First-principles data

Task: estimate the MACE-MPA-0 (machine-learned potential) result for a neutral Zr interstitial in Zr3Ti4As4 (space group Immm) (33-atom cell, from the pure elements).
Answer: E_form 2.74 eV

Task: estimate the r2SCAN+SOC result for the (100) surface of MgGa2Al2 (space group I4/mmm) (8.2 Å film).
Answer: γ_surf 0.83 J/m2

Q: What does LDA give for the (100) surface of LaAuGaAl2 (space group Imm2) (4.3 Å film) (remark: doubtful: it includes the strain energy of another functional's geometry)?
A: The γ_surf is 1.36 J/m2.

Task: estimate the GGA-PBEsol result for BaPd2SbSn (space group P2_1/m) (remark: doubtful).
Answer: density of states N(E) averaged over approximately E_F ± 0.2 eV 0.470 states/eV per atom

Task: estimate the r²SCAN result for Tc substituting for Mn in a sheet of Mn2NiO8 (1 in 6).
Answer: ionization energy 8.25 eV

Q: What does HSE give for a (0001) film of In3Rh2 (thickness ≈ 11 Å)?
A: The calculated electronic band gap is 0.00 eV.

Q: What does MS2 give for a Cu2MgSe2(10-11) slab (space group R-3m) (film 10.0 angstroms in thickness)?
A: The ionization energy is 4.91 eV.

Q: What does r²SCAN give for MnSeSn4Te4 (space group I4)?
A: The net magnetic moment μ is 0.50 μB per atom.

Task: estimate the r²SCAN result for a ruthenium substitutional on iridium in InIrY4 (space group F-43m) (1 out of 4).
Answer: density of states N(E) averaged over approximately E_F ± 0.4 eV 0.769 states/eV per atom

Task: estimate the optB88-vdW result for Sr substituting for Cs in CsZn4P3 (space group P4/mmm) (1 in 4).
Answer: calculated energy gap between occupied and unoccupied states 0.000 eV

Task: estimate the r²SCAN result for Bi2O2Sr5 (space group P4/mmm).
Answer: lattice parameter along the a axis 5.088 Å and lattice constant c 10.07 Å

Q: What does r²SCAN give for a gold substitutional on arsenic in AsCu3S4 (space group P-43m) (1 out of 4)?
A: The substitution energy is 0.75 eV.

Q: What does r²SCAN give for a HgNa2Se2(100) slab (space group I4/mmm) (film 10.6 angstroms in thickness)?
A: The E_vac − E_CBM is 3.48 eV.

Task: estimate the HSE result for a tin substitutional on indium (site 1 of 2) in AlAs3In2 (space group P6_3mc) (1 out of 16) (remark: doubtful: it includes the strain energy of another functional's geometry).
Answer: substitution energy 1.32 eV

Q: What does r²SCAN give for a (100) film of GaPd2Y (t ≈ 7 Å, outermost Ga atoms replaced with Al)?
A: The density of states N(E) averaged over approximately E_F ± 0.2 eV is 0.612 states/eV per atom.

Q: What does PET-OMat-S (machine-learned potential) give for Ga2PdSrZn (space group I-4m2)?
A: The elastic stiffness c44 is 14.91 GPa, the Poisson's ratio from the Hill-averaged bulk and shear moduli is 0.367, the polycrystalline longitudinal sound velocity is 3.655 km/s, the transverse wave speed c_T in a polycrystalline solid is 1.673 km/s and the Θ_D (elastic) is 204.0 K.

Q: What does r²SCAN give for As5HfLa4 (space group I4)?
A: The lattice parameter along the a axis is 9.496 Å, the lattice constant c is 6.093 Å, the mass density is 6.702 g/cm3, the average nearest-neighbor distance ⟨d_NN⟩ is 2.868 Å and the shortest nearest-neighbor distance is 2.748 Å.

Task: estimate the HSE06+D3(BJ) result for a sheet of Hf2S8SnZr (space group Pm) (1 layer thick).
Answer: calculated E_g (direct) 2.334 eV

Q: What does r2SCAN+rVV10 give for a mu-Ni6Ta7(10-11) slab (film 12.5 angstroms in thickness)?
A: The calculated electronic band gap is 0.00 eV.

Q: What does r2SCAN+SOC give for a PtRu2Ti3(110) slab (space group P4/mmm) (film 8.8 angstroms in thickness)?
A: The E_vac − E_F is 4.42 eV.

Q: What does GGA-PBEsol give for Al2Lu2NSc4 (space group I4/mmm)?
A: The formation energy per atom is -0.68 eV atom⁻¹.

Q: What does HSE give for F substituting for N (site 1 of 5) in Ta5WCN5 (space group Pm) (1 in 10)?
A: The density of states N(E) averaged over approximately E_F ± 0.4 eV is 0.222 states/eV per atom.

Task: estimate the HSE result for the (110) surface of Mg2Sc2MnS6 (space group C2/m) (10.4 Å film).
Answer: average nearest-neighbor distance ⟨d_NN⟩ 2.465 Å, slab thickness between the outermost nuclei 10.08 Å and shortest nearest-neighbor distance 2.386 Å

Task: estimate the GGA-PBEsol result for GaGeMg4Pt2 (space group P-6m2).
Answer: elastic stiffness c33 165.5 GPa, elastic stiffness c44 51.79 GPa, Poisson's ratio from the Hill-averaged bulk and shear moduli 0.249, polycrystalline longitudinal sound velocity 4.840 km/s, transverse wave speed c_T in a polycrystalline solid 2.800 km/s and Θ_D (elastic) 356.1 K

Q: What does GGA-PBEsol give for a B2Hf2Mn(101) slab (space group P4/mbm) (film 7.3 angstroms in thickness)?
A: The net magnetic moment μ is 0.26 μB per atom.

Task: estimate the HSE result for CsKO4Pt2 (space group Amm2).
Answer: density of states N(E) averaged over approximately E_F ± 0.2 eV 0.443 states/eV per atom

Q: What does GGA-PBEsol give for AlFe3V2 (space group P4/mmm)?
A: The elastic stiffness c13 is 152.7 GPa, the elastic stiffness c33 is 377.6 GPa, the elastic stiffness c44 is 112.0 GPa, the maximum site-projected spin moment is 0.842 μ_B, the Poisson's ratio from the Hill-averaged bulk and shear moduli is 0.288 and the polycrystalline longitudinal sound velocity is 7.252 km/s.

Task: estimate the LAK result for GaPd9Ta2 (space group P4/mmm).
Answer: density of states N(E) averaged over approximately E_F ± 0.4 eV 0.646 states/eV per atom

Q: What does PET-OMat-S (machine-learned potential) give for a platinum substitutional on gold in AlAu2Hf (space group Fm-3m) (1 out of 16)?
A: The substitution energy is -0.98 eV.

Task: estimate the GGA-PBEsol result for Al3La2Pt4Sn (space group P-4m2).
Answer: incompressibility 124 GPa

Task: estimate the GGA-PBEsol result for Ge substituting for Si (8-fold site) in V3Ni4Si4 (space group Immm) (1 in 12).
Answer: substitution energy 0.63 eV

Q: What does vdW-DF3-opt1 give for the (10-11) surface of Pd2CuSn4 (space group R-3m) (11.0 Å film)?
A: The E_vac − E_F is 4.49 eV.